Calculated properties

| crystal | symmetry | theory | remark | alloy formation enthalpy from the P3m1 parent compounds Ta2Se3S and Ta2Te3S [meV per atom] |
|---|---|---|---|---|
| Ta2Te2SeS | P3m1 | PET-OMat-S (machine-learned potential) | doubtful: it includes the strain energy of another functional's geometry | 5.397 |